Simulation summary

| Compound | Symmetry | Method | B0 [GPa] |
|---|---|---|---|
| YRu₂SiP | I4mm | MACE-MPA-0 (machine-learned potential) | 139 |
| BeMg₂ZnTe₄ | P4̄2m | HSE06 | 45 |
| CsRhTe₂ | R3̄m | PET-MAD-S 1.6 (machine-learned potential) | 40 |
| Ba4Mg4CuAg3 | I4mm | PET-MAD-S 1.6 (machine-learned potential) | 26 |
| antiperovskite Sc₃SnC | - | r2SCAN | 107 |
| CoCuAl5 | Cm | EAM (force field) | 94 |
| Zn₃IrAu₂ | P4/mmm | PBEsol | 164 |
| Ti₂V₃Fe | R3̄m | PBEsol | 186 |
| InBiTe₂ | C2/m | HSE06 | 29 |
| Zr₂Ta₂Au | I4/mmm | PBEsol | 154 |
| BaRuGa₃ | I4mm | MACE-MPA-0 (machine-learned potential) | 56 |
| NaLi3Zn2Ge2Se8 | P1 | PBEsol | 35 |
| KNaSn₂Br₆ | R3 | PET-OMat-S (machine-learned potential) | 6 |
| Cd2SPo | I-42d | PBEsol | 47 |
| K3SH | Pm-3m | PET-OMat-S (machine-learned potential) | 16 |
| LiCuAl₂SeTe₃ | P1 | CAM-B3LYP | 43 |
| Sr₂HfZrO₆ | Pm | SevenNet-0 (machine-learned potential) | 38 |
| InGa₄Sb₂P₃ | Cm | PET-MAD-S 1.6+D3(BJ) (machine-learned potential) | 64 |
| Cd₅ZnSe₄Te₂ | P3m1 | PET-OMat-S (machine-learned potential) | 41 |
| half-Heusler HfCoBi | - | PBEsol | 138 |
| Ti₄IrPt₃Ge₄ | P4̄3m | PET-OMAD-S (machine-learned potential) | 152 |
| MgRhPdZn | F-43m | PBEsol | 151 |
| Zr4CuAg | P4/mmm | MACE-MPA-0 (machine-learned potential) | 104 |
| BaCu₂P₂ | I4/mmm | r2SCAN | 71 |
| B₄N₂AsP | Pm | MACE-MPA-0 (machine-learned potential) | 188 |
| ordered Zr₀.₇₅Ti₀.₂₅Si | Cm | PET-MAD-S 1.6 (machine-learned potential) | 133 |
| NbTiSi | I4/mmm | PET-OMat-S (machine-learned potential) | 158 |
| Hg₄Bi₇Sb | P3m1 | PBEsol | 36 |
| LiMoOsAl | F-43m | PBEsol | 201 |
| AgYScAl | F-43m | PBEsol | 78 |
| Cs₅AuO₂Se | P4/mmm | LDA | 26 |
| Ca₃CuAg₂ | P4/mmm | PBEsol | 43 |